First-principles data

formula; space group; system; functional; machine learning force field (MLFF) energy of nondissociative H2O adsorption at MLFF-relaxed geometries [eV]
Co4Al2CAs(001) surface; P4mm; -; PET-MAD; -0.07
Co-Ni-Pt compound Co4Ni3Pt8; I4/mmm; (1015) surface; PET-MAD; -0.69
Sc6Rh8Pb3; P4/mmm; (100) surface; PET-MAD; -0.98